Computed values

crystal, symmetry, theory, result
Cs3Pd2Hg7, I4/mmm, r2SCAN, incompressibility 22 GPa
CdSbO2F, P21/m, r2SCAN+rVV10, formation energy -1.75 eV per atom